Simulation summary

We ran B3LYP-D4/C-PCM with 12 explicit outer waters on aqueous [Mn(NO3)(H2O)5]²⁺ (octahedral, quintet, ligand bound by 1 O; ligand, in any protonation state: nitrate) and found that its average distance from manganese to the oxygen donor atoms of the ligand is 2.259 Å, its mean manganese–oxygen distance for inner-sphere water ligands is 2.003 Å, its number of solute–outer water hydrogen bonds with the solute as donor is 9 and its number of HOH···solute hydrogen bonds from the outer waters is 1.